At the HSE06 hybrid DFT level, KRb3Br4F4 [Amm2] shows a longitudinal speed of sound in a polycrystal of 2.825 km/s, a transverse speed of sound in a polycrystal of 1.386 km/s and an elastic Debye temperature of 154.6 K.
According to DFT (PBEsol), hafnium niobium titanium nitride (HfNbTi2N2) [Pm] has a longitudinal speed of sound in a polycrystal of 6.664 km/s, a transverse speed of sound in a polycrystal of 3.711 km/s and an elastic Debye temperature of 522.2 K.
According to DFT-LDA, intermetallic MgTaRuIr [F-43m] has a longitudinal speed of sound in a polycrystal of 5.446 km/s, a transverse speed of sound in a polycrystal of 3.003 km/s and an elastic Debye temperature of 406.4 K.
According to HSE06 hybrid DFT, In3BP3Sb [Amm2] has a longitudinal speed of sound in a polycrystal of 5.034 km/s, a transverse speed of sound in a polycrystal of 2.859 km/s and an elastic Debye temperature of 329.9 K.